Computed values

With HSE06 on r²SCAN geometries, we obtain for 4H-SiC (P63mc) with Tl on 1.56% of the C sites (7.6×10²⁰ cm⁻³) (periodic array of neutral dopants, site beside 4 Si (hexagonal), at the undoped r2SCAN lattice, site symmetry 3m, no spin-orbit coupling) (remark: not checked against measurements; another form is close in energy, and other methods may prefer it) a calculated second-lowest minority-spin in-gap impurity band, mean energy above the VBM of 1.95 eV, a calculated minimum of the second-lowest minority-spin dopant-induced band in the gap relative to the valence band maximum of 1.79 eV, a calculated top of the second-lowest minority-spin impurity band in the gap above the valence band edge of 2.34 eV, an occupation of the second minority-spin in-gap impurity band counted up from the lowest of 75 %, an on-site Tl weight of the second-lowest spin-minority impurity band within the band gap of 32 % and a share of the second-lowest minority-spin intragap impurity band carried by the host atoms adjacent to the Tl dopant of 27 %.